First-principles data

## HfO4Zr (Pc), La-Ti pair (LaZr–TiHf), polar orthorhombic phase, Hf and Zr in alternate (001) planes, charge -2, spin 1/2, about C1 symmetry, nucleus: Hf with 7 O at 2.04 to 2.23 Å, 3.49 Å from the atom with the most spin
DFT-HSE06 results
remark: hardly checked against measurements for such a metal; the isotropic part lacks core polarization
hafnium-177 hyperfine interaction tensor eigenvalue closest to zero: 4.71 MHz
¹⁷⁷Hf principal hyperfine coupling constant (middle by magnitude): 5.03 MHz
¹⁷⁷Hf A-tensor eigenvalue of largest magnitude: 5.38 MHz

## bare bixbyite In2O3(111), ligand transfer O* + SiF4 → O-SiF3* + F*, which hands F to a top In atom (originally bonded to 5 O), 1.78 nm² cell
ωB97M-V//r²SCAN+rVV10 results
remark: not checked against measurements; a higher saddle may lie on the way; the ligand ends on another atom; the saddle covers only a later part of the step; the saddle covers only part of the step
backward reaction barrier: 0.79 eV

## amorphous InGaZnO_x (In/Ga/Zn molar ratio 1/2/1), Ga atom (neighbours O at 1.82, 1.83 and 1.87 Å; H at 1.65 Å; nearest metal Ga at 3.07 Å; 1.65 Å from the defect) at interstitial H (charge -1; as H on metal; nearest metals Ga at 1.7 Å, In at 2.1 Å, Zn at 3.5 Å, Ga at 3.6 Å and Ga at 3.8 Å)
LAK on r²SCAN geometries results
remark: such values missed their lab check; a learned potential made the glass; usually not the lowest form at this charge; includes a lasting rearrangement of the glass
quadrupole interaction constant C_Q of the ⁷¹Ga nucleus: 3.8 MHz
quadrupolar asymmetry parameter ηQ: 0.57

## NH adsorbed on (110)-oriented, Al/Co-terminated CoAl after predeposition of 14.3 Al atoms per nm², cell cross-section 0.91 nm^2
rev-vdW-DF2 results
remark: this method missed its lab check on clean surfaces
E_f (vs. NH3(g), H2(g)): -1.30 eV
ΔE_ads relative to the clean surface (positive = weaker adsorption): -0.80 eV

## hydrolytic cleavage of the germanium–silicon bond of the SiGe model compound GeH2(OH)-SiH3 facilitated by aqueous NH3, 3 additional explicit water molecules, 1 M etchant, direct pathway without adduct formation
ωB97M-V/SMD//B3LYP-D4 results
remark: this method missed its lab check; ωB97M-V's barriers for Ge and SiGe are far above those from measured etch rates
gas-phase electronic component of the free-energy barrier at 25 °C: 142.8 kJ mol⁻¹
continuum solvation contribution to the Gibbs energy of activation at 25 °C: -72.9 kJ mol⁻¹
zero-point correction to the Gibbs free energy barrier at 25 °C: 6.5 kJ mol⁻¹
thermal enthalpy term ΔH‡_therm of the Gibbs energy of activation at 25 °C: -0.1 kJ mol⁻¹
contribution of the entropy of activation to ΔG‡ at 25 °C (−TΔS‡): 49.1 kJ mol⁻¹

## HfSSe (Se-Hf-S from the bottom) on SnS2 bilayer with the SnS2 layer on AbC and the HfSSe layer on BcA sites, stacking listed bottom to top, anions in uppercase, layers strained to a common in-plane lattice constant
optB86b-vdW results
remark: not checked against measurements
dipole potential step (upper vacuum relative to lower vacuum): 112.1 mV
ω_shear (rigid layers): 14.1 1/cm
interlayer breathing mode of rigid layers: 31.2 1/cm

## diffusion of the pair of substitutional Si and a vacancy on Ni sites along the Σ3 (112)[1-10] symmetric tilt grain boundary in CsCl-type NiAl
RPBE results
remark: not checked against measurements; the defect's lowest form includes an antisite, and might come apart; a path might leave an antisite behind; a lower path may exist
migration barrier Em, [1-10] direction: 1.95 eV
migration barrier Em, [11-1] direction: 2.40 eV
minimum migration barrier over directions, relative to the bulk value: -0.16 eV
migration barrier in the easiest direction minus the bulk's, plus the segregation energy: -0.82 eV

## AlAs (F-43m) with S on 1.56% of the As sites (3.4×10²⁰ cm⁻³), periodic array of neutral dopants, at the undoped r2SCAN lattice, no spin-orbit coupling
DFT-r2SCAN results
remark: the same calculation in HSE06 missed its lab check
theoretical electron-induced band gap change in the pristine host (jellium model, equal carrier density): -0.005 eV
optical effective mass for the same electron doping modelled by a uniform neutralising background instead of dopants: 0.376 m₀
Drude plasma frequency of the pristine host with the same electron concentration and a uniform compensating background: 1.12 eV

## borosilicate glass with four B to 15 Si (modelled as Si30B8O72), reaction B-O + HCl → B-Cl + H-O of one molecule with one B-O bond, at one 1.37 Å bond picked for a low product, with the attacked B bonded to 3 O, and the leaving O to 2 B at an angle of 130° to the bond
PBE0-D3(BJ) on r²SCAN+rVV10 geometries results
remark: the same calculation in r2SCAN+rVV10 missed its lab check on reaction energies; the glass is a bond-switching model
ΔEr with respect to the isolated gas molecule and the empty glass host (exothermic if < 0): -0.43 eV

## wet-etch step in which aqueous OH⁻ and N(CH3)4⁺ together break the Si-O bond of the SiO2 model Si(OH)F2-OSi(OH)3, 1 M pre-complexed etchant, +3 explicit H2O, associative route
ωB97M-V/SMD//B3LYP-D4 results
remark: this method missed its lab check
electronic energy change from the isolated reactants to the product complex: -121.6 kJ mol⁻¹

## monoclinic HfO2, W-vacancy pair (WHf–VO), charge 0, spin 1, on the O site with 4 Hf at a mean 2.20 Å, about C1 symmetry, nucleus: Hf with 6 O at 2.01 to 2.27 Å, 3.32 Å from the atom with the most spin
DD-PBE0 on HSE06 geometries results
remark: hardly checked against measurements for such a metal; the isotropic part lacks core polarization
A_iso(¹⁷⁷Hf): -9.43 MHz
¹⁷⁷Hf anisotropic hyperfine parameter b (A∥ = a + 2b): -0.80 MHz

## clean GaAs(110) surface, surface As atom (bonded to 3 Ga, and to Hf of the adsorbate; 0.1 Å below the adsorbate-free surface's top heavy atom) beside intact adsorbed Hf(NMe2)4, adsorbed at a surface density of 0.74 × 10¹⁴ per cm²
HSE06 ΔSCF on r²SCAN+rVV10 geometries results
remark: its lab check passed, but had no case like this; its calibration, in a metal, may not carry over
BE(As 3d5/2) relative to E_vac of the surface prior to adsorption (single-line experimental calibration): 45.39 eV

## gas-phase proton-transfer reaction SiH2F2 + H2 → SiH3F + HF
PW6B95-D3(BJ)//ωB97X-D3(BJ) results
remark: the same calculation in ωB97M-V missed its lab check on activation energies
enthalpy of activation at 298 K (singlet pathway, from separated reactants): 239.6 kJ mol⁻¹

## tetragonal (P42/nmc) ZrO2:Al with Al at a cation-site fraction of 12.5% and compensating V_O at an O-site fraction of 3.12%, polar-phase (001) in-plane lattice, ε∥ = -2%, this phase in its lowest-energy epitaxial orientation, single quasirandom Zr28Al4O62 supercell
HSE06 on r²SCAN+rVV10 geometries results
remark: not checked against measurements; the tetragonal cell is distorted, and is tetragonal only on average
theoretical energy gap (counting any defect levels): 5.29 eV

## a-Ga-Zn-O (cation ratio Ga:Zn = 2:1), O atom (bonded to 3 Ga; 2.71 Å from the defect) at an O vacancy with one H 2.2 Å away (charge -1; as H on metal; the missing O was bonded to 2 Ga and 1 Zn; the metals nearest to the vacant site are Ga at 1.2 Å, Zn at 1.9 Å, Ga at 2.4 Å, Ga at 2.7 Å and Zn at 3.1 Å)
DFT-r2SCAN results
remark: such values missed their lab check; a learned potential made the glass; metals trap two of the electrons
electric quadrupole coupling constant C_Q of the O-17 nucleus: 6.40 MHz
quadrupolar asymmetry parameter ηQ: 0.24

## a-In-Zn-O (cation ratio In:Zn = 5:1), In atom (bonded to 5 O; to 4 O without the defect; 2.99 Å from the defect) at interstitial H (charge -1; as a hydroxyl; nearest metals In at 2.6 Å, In at 2.7 Å, In at 2.7 Å, In at 3.0 Å and In at 3.1 Å)
HSE06 on r²SCAN geometries results
remark: such values missed their lab check, which had only other elements; a learned potential made the glass; it may ionize in a larger cell; metals trap two of the electrons, and in HSE06 such forms are almost never as stable as charge +1; includes a lasting rearrangement of the glass
indium-115 quadrupolar coupling C_Q: -331 MHz

## Mo(N(CH3)2)4* → Mo(CH3NCH2)(N(CH3)2)3* + H* on Mo(110) with 9.1 CO nm⁻² preadsorbed, cell cross-section 1.75 nm^2
rev-vdW-DF2 results
remark: this method missed its lab check on clean surfaces' barriers
activation energy from the adsorbed reactant: 0.34 eV

## α-cristobalite SiO2(101) slab terminated by 4.9 single Si–OH groups per nm² of surface, etch step (*NH)SiF(CH3)2 + H2O(g) → *NH2 + SiF(CH3)2(OH)(g) (H2O breaking the last Si-N back bond), supercell cross-section 1.63 nm²
r²SCAN+rVV10 results
theoretical thin-slab bandgap (before the etch step, surface states included): 6.01 eV
theoretical gap between the highest occupied and lowest unoccupied levels of the thin slab, surface states included, after the step and loss of any gaseous product: 6.04 eV

## oxygen vacancy (V_O) close to the interface between amorphous HfO2 and amorphous In2O3, 2-coordinated site (all Hf) in a-HfO2, 5.4 Å away from interface 1, EF at the top of the a-In2O3 valence band, μ set by molecular O2
DFT-HSE06 results
remark: one site in one model; not checked against measurements
E^f (q = +1): 3.03 eV
E^f (q = 0): 6.00 eV

## a-In-Ga-O (cation ratio In:Ga = 1:2), O atom (bonded to 1 In and 2 Ga at 1.83 to 2.06 Å), undefected host, quenched structure no. 8
HSE06 on r²SCAN geometries results
remark: such values missed their lab check; a learned potential made the glass
electric quadrupole coupling constant C_Q of the O-17 nucleus: 5.47 MHz

## Si dangling bond (backed by two Si and one Ge) with N in place of the Si near the interface of SiO2 on Si0.75Ge0.25(110) strained to Si, distance from interface 2 into the Si0.75Ge0.25: 0.9 Å
DFT-r2SCAN results
remark: one site in one model; shallow levels aren't counted
charge state with the lowest formation energy at every Fermi level in the Si0.75Ge0.25 gap: 0.00 e

## MgZnO2 in space group Pmc2₁ doped to 1.3×10²¹ cm⁻³ with Hf on the Zn sublattice (6.25% of sites), chemically ordered alloy, periodic neutral impurities, r2SCAN lattice of the undoped host, spin-orbit coupling neglected
LAK on r²SCAN geometries results
remark: not checked against measurements
mean E − E_VBM of the Hf d level in the CB: 6.34 eV
bottom of the Hf d level in the conduction band, measured from the valence band maximum: 5.87 eV
upper edge of the hafnium d resonance in the conduction band with respect to the valence-band maximum: 6.89 eV
proportion of states occupied in the conduction-band Hf d level: 0.0 %
Hf-projected weight of the Hf d resonance in the conduction band: 48 %

## cubic RuSi (Pm-3m), vacancy-mediated Fe diffusion, occupying the Ru lattice site, associated with a missing Ru atom
DFT-r2SCAN results
remark: not checked against measurements
vacancy–solute binding energy, positive for attraction: 0.10 eV

## HBr_ad on the Al3Sc(111) facet terminated by both Al and Sc and already bearing Br adatoms at an areal density of 8.6 nm⁻², cell cross-section 1.16 nm^2
RPBE//rev-vdW-DF2 results
remark: the same calculation in rev-vdW-DF2 missed its lab check on clean surfaces
adsorption energy ΔE_ads (exothermic negative): 0.08 eV